* Nb4Mo3Ru (Pmmm), under biaxial strain of -1% in the (001) plane: GGA-PBEsol volume 15.9 Å³ per atom
* HfTi2Pt4Sb4 (Fmm2): HSE volume 21.6 Å³ per atom
* La2Cu2AlGa5 (Amm2), under uniaxial strain of -2.4% in the [001] direction: HSE volume 19.2 Å³ per atom
* NbCoSe2 (P-4m2), +3.6% biaxial strain in the (001) plane: rVV10 volume 22.4 Å³ per atom